Calculated properties

| crystal | symmetry | functional | formation energy [eV/atom] |
|---|---|---|---|
| Sn₂ZnO₃ | P3̄m1, no. 164 | SevenNet-l3i5 (machine-learned potential) | -0.91 |